Simulation summary

crystal, space group, functional, bulk modulus [GPa]
PtTl2SiS4, I4/mcm, r²SCAN+rVV10, 41
InMgN2, I-42d, r²SCAN+rVV10, 112
Ba3NiC6, P63/m, r2SCAN meta-GGA, 47
molybdenum(VI) oxide, Pmc21, r2SCAN meta-GGA, 32